Calculated properties

We ran ωB97M-V//ωB97X-D3(BJ) on gaseous MnCp(CO)2(N2) (name: dicarbonyl(cyclopentadienyl)(dinitrogen)manganese) and found that its Mn 3d share of the extra electron's orbital in the fragmented anion is 38 %, its C 2p share of the extra electron's orbital in the fragmented anion is 37 %, its O 2p share of the extra electron's orbital in the fragmented anion is 21 %, its share of the extra electron's orbital in the fragmented anion that lies outside the free atoms' occupied shells is 4 % and its root-mean-square radius of the extra electron's orbital in the fragmented anion is 1.8 Å.